DFT results

| Formula | Space group | System | Theory | Result | experiment |
|---|---|---|---|---|---|
| In3AlAs4 | P-43m | Ge on As's site | the study of a defect (r2SCAN+rVV10, along one configuration coordinate) | defect Huang-Rhys factor S 7.4; acceptor emission bandwidth at RT 0.22 eV | - |
| Y3Sb2Se | #71 | - | r²SCAN | ρ_calc 5.83 g/cm³; E_compound − E_competing phases -3 meV/atom; cohesive energy per atom 4.95 eV/atom; total DOS at the Fermi energy 0.29 per eV per atom | - |
| InSiS3 | #148 | - | r2SCAN+rVV10 | ρ_calc 3.65 g/cm³; E_compound − E_competing phases -4 meV/atom; cohesive energy per atom 4.08 eV/atom | - |
| NbGe(110) surface | #198 | - | PBEsol | surface energy γ 1.87 J m-2 | - |
| Ga2AlAsTe3 | Cm | - | r2SCAN+rVV10 | volume per atom 28.6 Å3/atom | - |
| rock-salt barium monoxide | - | - | HSEsol | high-frequency relative permittivity 3.73; lowest optical phonon frequency at Γ 106 cm-1; highest optical phonon frequency for q → 0 including the nonanalytic term 418 cm-1 | electronic permittivity 4 (298 K) |
| Zr6PdZn | #139 | - | r²SCAN | ρ_calc 7.14 g/cm³; E_compound − E_competing phases 31 meV/atom; cohesive energy per atom 5.20 eV/atom; total DOS at the Fermi energy 0.59 per eV per atom | - |
| Mg2OsCu3(11-26) surface | #166 | - | r²SCAN | surface energy γ 1.67 J m-2 | - |